Calculated properties

At the DFT-HSE06 level, a sulfur substitutional (S_Si) in silicon-I (charge state q = 0) (remark: rough, as its electronic state depends on the k-points; the force constants are rough) shows a force constant k of the S–Si stretch (4 nearest Si atoms) of 0.8 eV/Å². According to ωB97M-V//ωB97X-D3(BJ), the reactant complex of the gas-phase insertion Pt(CH3)2(cod) + SiHCl → Pt(SiHClCH3)(CH3)(cod) (singlet; cod: 1,5-cyclooctadiene) (remark: not checked against measurements) has an enthalpy relative to the separated reactants at 298 K of -81.3 kJ/mol. At the rev-vdW-DF2 level, an ordered monolayer of the aminosilane C10H17NSi (O-H* + R-SiMe2(NMe2) → O-SiMe2R* + HNMe2, R = phenyl) on hydroxylated rutile SnO2(110), with 4.7 terminal OH and 4.7 bridging OH per nm² (3.11 molecules per nm², 2 per cell) (remark: this kind of calculation missed its lab check; sensitive to the slab's thickness; such changes were mostly too negative) shows a work function change upon coating (vacuum level shift, no band bending) of -0.35 eV. At the HSE06 + one-dimensional multiphonon theory level, the beryllium-vacancy pair (Be_C–V_C) in carbon [Fd-3m, no. 227] (overall spin moment 1 μB when the defect charge is +1, 0 μB when it is 0) (remark: such values missed their lab check badly, and real capture can be far faster) shows a direct non-radiative multiphonon capture cross-section for holes at room temperature, defect initially in charge state 0 of 3e-17 cm², a direct non-radiative multiphonon capture cross-section for holes at 150 K, defect initially in charge state 0 of 4.4e-17 cm², a direct non-radiative multiphonon capture cross-section for holes at 450 K, defect initially in charge state 0 of 2.2e-17 cm², a C_p (300 K, direct multiphonon capture, defect charge q = 0 before capture) of 4.5e-10 cm³/s and an activation energy of the hole capture cross section near 300 K for charge state 0 of -0.02 eV. According to harmonic transition-state theory on r2SCAN+rVV10//rev-vdW-DF2, the reaction SiHCl3* → SiHCl2* + Cl* on Si-terminated tetragonal WSi2(112) precovered with 12.9 O per nm² (1.24 nm² cell) (remark: the same calculation in rev-vdW-DF2 missed its lab check on clean surfaces' barriers; the surface itself rearranges; may include a further rebuilding of the surface; the barrier may be too low, as DFT didn't follow the whole path) has a log10(k_f/s⁻¹) at 200 °C of -2.8, a log10(k_f/s⁻¹) at 300 °C of -0.2, a log10(k_f/s⁻¹) at 400 °C of 1.7, a base-10 logarithm of the per-site reverse rate constant in s⁻¹ at 300 °C and unit coverages of -3.6 and a log10 of the reactive sticking coefficient at 300 °C, neglecting site blocking by the layer of -11.9. According to rev-vdW-DF2, AsH3 adsorbed on bare Ti-terminated TiN(111) (molecular adsorbate, areal density 1.08 nm⁻²) (remark: the same calculation in r2SCAN+rVV10 missed its lab check; at best metastable, as a reacted form is lower in r2SCAN+rVV10) has an E_ad (negative values indicate attraction to the surface) of -0.95 eV. According to DFT-HSE06, the molybdenum-silicon pair (Mo_In–Si_In) in c-indium oxide (charge +2, spin 1, on the In site with 6 O at a mean 2.19 Å and the In site with 6 O at a mean 2.19 Å, about C1 symmetry, nucleus: In with 6 O at 2.15 to 2.37 Å, 3.3 Å from the atom with the most spin) (remark: the isotropic part lacks core polarization) has a smallest-magnitude principal component of the indium-115 hyperfine interaction of 154 MHz, an intermediate-magnitude principal value of the ¹¹⁵In hyperfine tensor of 154 MHz and an A(¹¹⁵In) principal value (largest in magnitude) of 159 MHz. According to DFT-r2SCAN, Nb on Au's site in AuAl2 [Fm-3m] (remark: not checked against measurements) has a solution energy of Nb relative to bulk Nb and bulk Au of 3.94 eV. According to ωB97M-V/SMD//B3LYP-D4, the second transition state in the aqueous oxidation of the Si-Si bond of SiF3-Si(SiH3)2GeH3 (a cluster model of SiGe) by H2O2 (3 further explicit waters, etchant at 1 mol/L, multistep oxidation; at this point: Si-O forms, Si-Si breaks, O-O breaks and H transfer) has a Wiberg bond index of the Si–Si bond to the leaving group of 0.63, a q_IAO(central Si) of 1.78 e and an IAO atomic charge on the departing Si atom of -0.18 e. According to optB86b-vdW on r2SCAN geometries, a nickel atom occupying a vanadium lattice site (Ni_V) in vanadium nitride [P-6m2, no. 187] (remark: not checked against measurements) has a solution energy of Ni relative to bulk Ni and bulk V of 3.94 eV. At the PBEsol on r2SCAN geometries level, interstitial Mo in amorphous La2O3 (q = +1, cell-to-cell mean) (remark: not checked against measurements; a learned potential made the glass; a saddle is unconfirmed; a lower path may be missing) shows a migration barrier over 10 Å from the lowest-energy site of 2.77 eV. According to ωB97M-V/SMD//B3LYP-D4, the aqueous reaction of HF with Si(OH)3–NH2 (a molecular model of silicon nitride) to cleave the Si–N linkage (explicit solvation by 6 further H2O, 1 mol dm⁻³ etchant, by an associative mechanism) (remark: this method missed its lab check; the change with temperature is unreliable; ωB97M-V's Si-N barriers are far below those from measured etch rates) has a largest free energy barrier at 80 °C measured from the reactants or any preceding minimum of 30.4 kJ/mol and a per-bond log10 TST rate (rate in s⁻¹) for 1 M etchant at T = 80 °C of 8.4. At the G0W0@r2SCAN + r2SCAN relaxation energies level, a sulfur atom occupying a fluorine lattice site (S_F) in alpha-aluminum fluoride (remark: an unsure finite-size correction; the host's gap may be too narrow; not converged with the cell's size; not checked against measurements) shows a (+1/+3) defect level above the top of the valence band of 4.60 eV. According to LAK on r2SCAN geometries, InP:Sb (F-43m, [Sb] = 1.2×10²¹ cm⁻³, 6.25% of the P sublattice) (ordered neutral dopants, r2SCAN+rVV10 lattice parameters of the pristine host, spin-orbit coupling neglected) (remark: not checked against measurements) has a conduction electron group velocity as a fraction of the undoped band's at the filling level for one electron per dopant atom, corrected for folding by the dopant superlattice of 1.02, a spectral weight of the unfolded conduction band at the hypothetical E_F for n = N_dopant of 86 %, a projection of the conduction band onto Sb atoms at the Fermi energy for one electron per dopant atom of 1.4 % and a projection of the pristine host conduction band onto the atom the dopant replaces, at the Fermi energy assuming one electron per dopant of 2.6 %. At the B2GP-PLYP-D3(BJ)//ωB97X-D3(BJ) level, the gas-phase dissociative ionization e⁻ + RhCp(vtms)(CO) → RhCp(vtms) + CO⁺ + 2 e⁻ (vtms: vinyltrimethylsilane) (remark: not checked against measurements) shows an E_th (thermochemical, 0 K) of 15.94 eV. According to G0W0@ωB97X-D3(BJ)//ωB97X-D3(BJ), gaseous Ru(acac)(cod) (name: (acetylacetonato)(1,5-cyclooctadiene)ruthenium) (remark: not checked against measurements) has a vertical ionization energy from occupied level 31 (counted from the HOMO, degenerate levels as one) of 16.3 eV, a vertical ionization energy from occupied level 32 (counted from the HOMO, degenerate levels as one) of 16.9 eV, a vertical ionization energy from occupied level 33 (counted from the HOMO, degenerate levels as one) of 17.3 eV, a vertical ionization energy from occupied level 34 (counted from the HOMO, degenerate levels as one) of 17.8 eV, a vertical ionization energy from occupied level 35 (counted from the HOMO, degenerate levels as one) of 19.1 eV and a vertical ionization energy from occupied level 36 (counted from the HOMO, degenerate levels as one) of 19.2 eV. At the HSE06 on r2SCAN geometries level, an O atom (bonded to 2 In and 2 Zn; 3.34 Å from the defect) at interstitial H (charge -1; as a hydroxyl; nearest metals Ga at 2.5 Å, Zn at 2.6 Å, Zn at 2.6 Å, Zn at 2.9 Å and Ga at 2.9 Å) in a-In–Ga–Zn–O with cation ratio In:Ga:Zn = 1:1:4 (remark: such values missed their lab check; a learned potential made the glass; it may ionize in a larger cell; metals trap two of the electrons, and in HSE06 such forms are almost never as stable as charge +1; the sign means little, as η is near 1) shows a C_Q (e²qQ/h) of ¹⁷O of 2.19 MHz. According to r2SCAN+rVV10, a surface O atom (bonded to Ti, and to Ti of the adsorbate; level with the adsorbate-free surface's top heavy atom) beside the adsorbed product of the step O-H* + TiF4 → O-TiF3* + HF on hydroxylated (001) face of anatase-phase TiO2 bearing 4.7 terminal OH groups per square nanometer (adsorbate coverage of 0.78 per nm²) (remark: the real surface's full reconstruction is left out; the product may have lower forms) has an interatomic distance between bonded O and Ti atoms of 1.78 Å and a substrate–adsorbate bond distance d(O–Ti) of 1.81 Å. According to LAK on r2SCAN geometries, an O atom (bonded to 2 In and 2 Zn; 2.92 Å from the defect) at interstitial H (charge +1; as a hydroxyl; nearest metals Zn at 2.5 Å, Zn at 2.6 Å, Zn at 2.6 Å, In at 2.6 Å and In at 2.8 Å) in amorphous In-Zn mixed oxide with a molar In-to-Zn ratio of 1:1 (remark: such values missed their lab check; a learned potential made the glass) has a C_Q (e²qQ/h) of ¹⁷O of -1.91 MHz. At the LAK on r2SCAN geometries level, an In atom (bonded to 5 O; 3.75 Å from the defect) at interstitial H (charge +1; as a hydroxyl; nearest metals In at 2.6 Å, In at 2.6 Å, Zn at 2.7 Å, In at 2.8 Å and In at 3.3 Å) in a-In–Ga–Zn–O with cation ratio In:Ga:Zn = 10:1:1 (remark: such values missed their lab check, which had only other elements; a learned potential made the glass) shows a QCC C_Q for In-115 of 110 MHz. At the transition-state theory on HSE06-D3(BJ)//r2SCAN+rVV10 level, the reaction In(CH3)2* + H* → InCH3* + CH4(g) (elimination from an adsorbed fragment; the group's CH3 leaves with the other site's H) at two bonded surface atoms (In-H and N-In(CH3)2) on otherwise uncovered (10-10) surface of InN (1.61 nm² simulation cell) (remark: not checked against measurements; a lower path may exist; the surface rearranged as it relaxed) shows a log10 of the rate coefficient in s⁻¹ for crossing the barrier from the path's starting point at 400 °C of 0.4, a log10 of the rate coefficient in s⁻¹ for crossing the barrier from the path's starting point at 550 °C of 2.8 and a log10 of the rate coefficient in s⁻¹ for crossing the barrier from the path's starting point at 700 °C of 4.5. At the DFT-HSE06 level, P on the Si site of a Si dangling bond with back bonds to two C and one N, near the interface of nitrided SiO2 on (11-20) 4H-SiC (0.7 Å deep in the 4H-SiC, measured from interface 1) (remark: one site in one model) shows a net spin magnetic moment in charge state 0 of 0.00 μB, a shortest bond length of the P atom, to N, charge state 0 of 1.769 Å and a q_IAO(P), charge state 0 of 0.69 e. At the rev-vdW-DF2 level, atomic F adsorbed on Al/Rh-terminated RhAl(110) precovered with 9.9 F per nm² (1.01 nm² cell) (remark: the surface itself rearranges; the layer rearranges into a lower form than its reference; the layer has a lower arrangement that the search missed; the search may have missed a lower arrangement of the layer; may include a further rebuilding of the surface) shows a smallest bond length between F of the adsorbate and Al of the surface of 1.83 Å. According to DFT-r2SCAN, As substituting for Si at the coincidence interface of C54 TiSi2(001) with N-terminated TiN(111) (most stable site, one solute atom per 1.38 nm², matched at 7:19 surface cells, rotated by 4.2°, TiN strained by -3.1% and -3.6%, with a the shortest axis and c the longest) (remark: an idealized interface, with no sites tried inside the TiN) has a shortest As-Si distance from the solute of 2.46 Å, a shortest As-Ti distance from the solute of 2.60 Å, a shortest As-N distance from the solute of 3.24 Å, a Bader charge of solute As of -1.12 e and a V_Vor(As solute) of 16.3 Å^3. According to PBEsol on r2SCAN geometries, dissolved Fe in ZrN [Fm-3m] (rich limits set by the pure elements or spontaneous vacancies, ignoring other compounds) (remark: the same calculation in r2SCAN missed its lab check) has an activation energy for Zr-vacancy-mediated diffusion at equilibrium under Zr-rich conditions, referenced to the most stable site of 6.79 eV, an activation energy for N-vacancy-mediated diffusion at equilibrium under Zr-rich conditions, referenced to the most stable site of 2.69 eV, an activation energy for Zr-vacancy-mediated diffusion at equilibrium under N-rich conditions, referenced to the most stable site of 2.90 eV and an activation energy for N-vacancy-mediated diffusion at equilibrium under N-rich conditions, referenced to the most stable site of 10.69 eV. According to DFT-PBEsol, the band of the bend of CH bonded to two C and Hf (the 5th highest in wavenumber of 6 such; 2 modes per cell) at the reacting site before the step O-H* + (O)2Hf(C5H5)(NMe2)* → (O)3Hf(C5H5)* + HNMe2 (earlier: HfCp(NMe2)3 binds at O-H and loses NMe2 as HNMe2, then the grafted group loses NMe2 as HNMe2 to another O-H) on amorphous SiO2 with 4.1 OH per nm² (1.5 nm² cell) (remark: not checked against measurements; one small patch, and a learned potential made the glass; rough, from few k-points) has an in-plane infrared intensity I_x + I_y per cell of 580 km/mol. At the DLPNO-CCSD(T)/CBS//B3LYP-D4 plus ωB97M-V/SMD solvation level, the aqueous cleavage of the Si-O bond of Si(OH)F2-OSiH3 (a cluster model of SiO2) by water (1 further explicit water, in pure water, associative path) (remark: this method missed its lab check) shows a G(product complex) − G(separated reactants) at 25 °C of 23.7 kJ/mol. According to RPBE//rev-vdW-DF2, the reaction cyclo[CH2CH2CH2CH2CH]* → cyclo[CH2CH2CH2CHCH]* + H* on Al-terminated NiAl(100) has a transition-state energy relative to the adsorbed reactant of 0.99 eV. At the r2SCAN+rVV10 level, the reaction Mg (adatom) + In (top layer) → Mg (top layer) + In (adatom) (incorporation of an adatom) on clean (110) face of InAs (1.57 nm² simulation cell) (remark: not checked against measurements; includes a rearrangement of the surface) shows an incorporation energy (negative if favourable) of -0.71 eV. At the r2SCAN with HSE06 band edges + a polaron self-interaction correction level, a silver atom occupying an indium lattice site (Ag_In) in ordered In0.5Al0.5P [P-4m2, no. 115] (remark: less sure for a partly filled d or f shell; may be too deep; a charge may not be stable) shows a (−2/−1) defect level above the top of the valence band of 1.17 eV and a (−2/−1) defect level below the bottom of the conduction band of 1.09 eV. According to PBEsol on r2SCAN geometries, vacancy-assisted indium migration in ditantalum nitride [P-31m, no. 162] (Ta sublattice, paired with V_Ta, rich limits at the elemental references or the onset of spontaneous vacancy formation, other compounds not considered) (remark: the same calculation in r2SCAN missed its lab check; diffusion in real samples may be far faster) has a Ta-rich activation energy for diffusion via equilibrium vacancies of 6.30 eV and a N-rich activation energy for diffusion via equilibrium vacancies of 4.72 eV. At the DFT-r2SCAN level, N GB diffusion in bcc Mo (along the Σ3(111)[1-10] STGB) (remark: this method missed its lab check) shows a sum of migration energy along [1-10] and any defect formation energy of 1.89 eV, a sum of migration energy along [11-2] and any defect formation energy of 1.93 eV, an activation energy in the easiest direction minus the bulk value of 1.10 eV and a lowest grain-boundary diffusion activation energy relative to bulk, including the segregation energy of -1.35 eV.